DFT results

According to r²SCAN, orthorhombic TiGeSi$_2$O$_8$ in Immm (biaxially strained by +0.8% in the (001) plane) has a largest Ge–ligand distance in the first coordination shell of 1.947 Å and an out-of-plane strain ε$_⊥$ for the (001) orientation of -0.185 %.
According to r²SCAN, monoclinic Cu$_2$HgGeTe$_2$SSe in Cm (-1.2% uniaxial deformation along [001]) has a largest Ge–ligand distance in the first coordination shell of 2.597 Å and an average lateral strain of 0.355 %.
According to GGA-PBEsol, orthorhombic Ge$_2$Si in Imm2 has a largest Ge–ligand distance in the first coordination shell of 2.455 Å.
According to r²SCAN, orthorhombic ZrSi$_2$CGe$_2$ in Imm2 (biaxially strained by -3% in the (100) plane) has a largest Ge–ligand distance in the first coordination shell of 2.401 Å and an out-of-plane strain ε$_⊥$ for the (100) orientation of 4.106 %.
At the GGA-PBEsol level, orthorhombic SnGe$_8$Pb$_3$ in Pmm2 shows a largest Ge–ligand distance in the first coordination shell of 2.708 Å.
According to r²SCAN, orthorhombic SnGe$_5$ in Imm2 (biaxially strained by +3% in the (010) plane) has a largest Ge–ligand distance in the first coordination shell of 2.672 Å and an out-of-plane strain ε$_⊥$ for the (010) orientation of -1.150 %.
At the r²SCAN level, SrGeP2O8 in C2/m (+0.5% uniaxial strain along [010]) shows a largest Ge–ligand distance in the first coordination shell of 1.896 Å and an average lateral strain of -0.182 %.
According to GGA-PBEsol, monoclinic SnPbGe$_3$Si$_3$ in Pm (biaxially strained by +1.6% in the (001) plane) has a largest Ge–ligand distance in the first coordination shell of 2.685 Å and an out-of-plane strain ε$_⊥$ for the (001) orientation of -0.994 %.
According to r²SCAN, Bi2GeO5 in Cmc21 has a largest Ge–ligand distance in the first coordination shell of 1.796 Å.
At the r²SCAN level, monoclinic GeSn$_4$C in Cm (P = 3 GPa) shows a largest Ge–ligand distance in the first coordination shell of 1.967 Å and a ΔV/V$_0$ of -4.310 %.
At the GGA-PBEsol level, AuGeAs2 in C2/m (+0.75% biaxial strain in the (010) plane) shows a largest Ge–ligand distance in the first coordination shell of 2.792 Å and an out-of-plane strain ε$_⊥$ for the (010) orientation of -0.807 %.
At the r²SCAN level, MnP-type platinum monogermanide (biaxially strained by +1.5% in the (100) plane) shows a largest Ge–ligand distance in the first coordination shell of 2.690 Å and an out-of-plane strain ε$_⊥$ for the (100) orientation of -1.517 %.
According to r²SCAN, orthorhombic ordered WSi$_{0.75}$Ge$_{1.25}$ in Imm2 has a largest Ge–ligand distance in the first coordination shell of 2.751 Å.
At the r²SCAN level, orthorhombic ordered Si$_{0.5}$Ge$_{0.5}$ in Fmmm (P = 3 GPa) shows a largest Ge–ligand distance in the first coordination shell of 2.399 Å and a ΔV/V$_0$ of -3.525 %.
According to r²SCAN, ε1-copper germanide in Pmmn has a largest Ge–ligand distance in the first coordination shell of 2.665 Å.
According to r2SCAN+rVV10, monoclinic Ge$_3$O$_4$ in P2$_1$/c has a largest Ge–ligand distance in the first coordination shell of 1.929 Å.
According to r²SCAN, K2GeBr4 in C2/m (-1% biaxial strain in the (001) plane) has a largest Ge–ligand distance in the first coordination shell of 2.834 Å and an out-of-plane strain ε$_⊥$ for the (001) orientation of 0.732 %.
According to r²SCAN, Sc2SiGe in Amm2 has a largest Ge–ligand distance in the first coordination shell of 2.987 Å.
According to r²SCAN, Sn3SiGe4 in Cm (+1.5% uniaxial strain along [001]) has a largest Ge–ligand distance in the first coordination shell of 2.659 Å and an average lateral strain of -0.337 %.
At the HSE level, monoclinic ordered Sn$_{0.4}$Ge$_{0.6}$S$_{0.4}$Te$_{0.6}$ in Cm (+1% uniaxial deformation along [100], cell otherwise fixed) (remark: doubtful: two programs disagree under PBEsol) shows a largest Ge–ligand distance in the first coordination shell of 3.367 Å.
According to HSE, thortveitite-type scandium pyrogermanate (biaxially strained by -0.75% in the (100) plane) has a largest Ge–ligand distance in the first coordination shell of 1.754 Å and an out-of-plane strain ε$_⊥$ for the (100) orientation of 0.728 %.
According to r²SCAN, CrB-type YGe (biaxially strained by +0.8% in the (001) plane) has a largest Ge–ligand distance in the first coordination shell of 3.236 Å and an out-of-plane strain ε$_⊥$ for the (001) orientation of -0.486 %.
According to r²SCAN, Ge2N2O in Imm2 (-0.8% biaxial strain in the (001) plane) has a largest Ge–ligand distance in the first coordination shell of 1.844 Å and an out-of-plane strain ε$_⊥$ for the (001) orientation of 0.613 %.